Computed values

Calculations on Ga4 Ge3 Se4 Sn1 in Cm with DFT-LDA (remark: doubtful: it includes the strain energy of another functional's geometry) yield a GaGeSe–GaSnSe mixing energy (R-3m endmembers as reference) of 2.337 meV/atom.
With PET-OMat-S (machine-learned potential), we obtain for Ca2 Rh3 Zn1 in R-3m a bulk modulus of 102 GPa.
With SevenNet-0 (machine-learned potential), we obtain for Cd4 S1 Se1 Te2 in Cm a softest optical mode frequency at q = 0 (negative if unstable) of 29.23 1/cm.
Calculations on Co1 Pt1 Si1 in F-43m with MACE-MPA-0 (machine-learned potential) (remark: without LO-TO splitting) yield a highest phonon wavenumber at q = 0 (without LO–TO splitting) of 329 1/cm.